hexagonal Co2Ag2GaSb (space group P-6m2) / DFT (PBEsol) / calculated density: 9.889 g cm⁻³ / nearest-neighbor distance averaged over all atoms: 2.544 Å / lattice constant a: 4.318 Å / cell length c: 5.461 Å / Ag-site bond length averaged over the 14 nearest neighbours: 2.826 Å
hexagonal Ti5Ta (space group P-62m), under uniaxial strain of -2.4% in the [0001] direction / mTASK / density of electronic states g(E) within roughly 0.2 eV on either side of the Fermi level: 1.160 states/eV per atom
CrB3 (space group R-3m) / TM / density of electronic states g(E) within roughly 0.2 eV on either side of the Fermi level: 0.357 states/eV per atom
hexagonal PdPtGe (space group P63mc), (0001) plane strained biaxially by +2.4%, remaining dimensions unchanged / DFT (PBEsol) / density of electronic states g(E) within roughly 0.2 eV on either side of the Fermi level: 0.374 states/eV per atom / energy relative to the unstrained structure: 22.80 meV atom⁻¹ / mean in-plane stress (negative in compression): 9.390 GPa
tetragonal SrNi2Ga2 (space group P4/nmm) / DFT (PBEsol) / lowest Γ-point phonon frequency excluding acoustic modes (imaginary reported as negative): 56.35 1/cm
tetragonal CdHgZn2S4 (space group I-42m) / r2SCAN meta-GGA / atomic volume: 22 Å³ per atom
VAg6In (space group P4/mmm) / r2SCAN meta-GGA (remark: not the ground state) / net spin moment: 0.4 μB per atom
tetragonal NiZr4N5 (space group I4/m) / PET-OMat-S (machine-learned potential) / G_H: 94.68 GPa / Young's modulus E in the Hill approximation: 248.9 GPa / elastic stiffness coefficient c11: 322.0 GPa / elastic stiffness coefficient c12: 191.4 GPa / elastic stiffness coefficient c13: 139.9 GPa / elastic stiffness coefficient c33: 428.7 GPa